DFT results

Within HSE06 ΔSCF on r2SCAN geometries, Cl_O-S_O in β-gallium oxide (charge +1, on the O site with 3 Ga at 1.84 to 1.94 Å, atom: S with 3 Ga at 2.18 to 2.29 Å and 2 O at 2.81 Å, part of the defect) (remark: such values missed their lab check, which had only other elements) is found to have a S 2p core-level binding energy shift relative to substitutional S on the O site in charge state 0 of 0.38 eV. Within PBEsol ΔSCF on HSE06+D3(BJ) geometries, an S atom (bonded to 3 Mo at 2.36 to 2.37 Å; 3.2 Å from the defect's centre; 1.4 Å into the monolayer MoS2 from the other interface) at an S vacancy (charge -2; spin moment 2 μB; 1.6 Å into the monolayer MoS2 from the interface) in a stack of amorphous Al2O3 on monolayer MoS2 (remark: atoms' shifts narrowly missed their lab check; one small model of the interface; the mean of any spin-split line) is found to have a change in the same atom's S 2p binding energy on introducing the defect of -1.01 eV. Within r2SCAN ΔSCF, V_Zn-V_Zn in zinc-blende ZnS (F-43m, No. 216) (charge -2, atom: S with 1 S at 2.13 Å and 2 Zn at 2.38 Å, 1.7 Å from the defect) (remark: such values missed their lab check, which had only other elements) is found to have a S 2p BE shift vs. pristine crystal of -0.03 eV, an initial-state term of ΔEB(S 2p) (defective minus perfect crystal) of -0.02 eV and a final-state contribution to the S 2p core-level shift relative to the perfect crystal of -0.01 eV. Within r2SCAN ΔSCF, Nb_W-V_W in 2H-tungsten disulfide (P6_3/mmc, No. 194) (2H polytype, at the measured lattice, charge -1, atom: S with 1 W at 2.36 Å and 1 Nb at 2.40 Å, 2.4 Å from the defect) (remark: such values missed their lab check, which had only other elements) is found to have a S 2p BE shift vs. pristine crystal of -1.85 eV, an initial-state term of ΔEB(S 2p) (defective minus perfect crystal) of -1.44 eV and a final-state contribution to the S 2p core-level shift relative to the perfect crystal of -0.41 eV.